DFT results

amorphous SiO2 with 4.1 OH per nm², band of the rock of CH3 bonded to N (mixed with the rock of CH3 bonded to C; the higher in wavenumber of 2 such; 2 modes per cell) at the reacting site before the step O-H* + (O)2Hf(NEtMe)2* → (O)3Hf(NEtMe)* + HNEtMe (earlier: Hf(NEtMe)4 binds at O-H and loses NEtMe as HNEtMe, then the grafted group loses NEtMe as HNEtMe to another O-H), 1.5 nm² cell; r2SCAN+rVV10 (remark: such values missed their lab check in r2SCAN+rVV10; one small patch, and a learned potential made the glass); harmonic wavenumber (intensity-weighted mean) 1236 cm-1
Si(111), with one OH on each top Si atom, band of the Si-O stretch of OH bonded to Si (the higher in wavenumber of 2 such; one mode per cell) at the reacting site before the step O-H* + HfCl4 → O-HfCl3* + HCl, 1.2 nm² cell; GGA-PBEsol (remark: an idealized termination); harmonic wavenumber 832 cm-1